First-principles data

| crystal | case | theory | remark | free energy ΔG of the fourth reaction intermediate referenced to infinitely separated reactants (adduct, 25 °C) [kJ mol⁻¹] | G(TS5, Si–N cleavage) − G(separated reactants) at 25 °C [kJ mol⁻¹] | G(product complex) − G(separated reactants) at 25 °C [kJ mol⁻¹] |
|---|---|---|---|---|---|---|
| H3PO4-induced splitting of the Si–N bond in a water-solvated silicon nitride cluster (SiF3-NHSiH3) | 1 M etchant, 4 more waters treated explicitly, associative channel | LC-ωPBE-D3(BJ)/SMD//B3LYP-D4 | this method missed its lab check | -37.0 | 3.8 | -47.8 |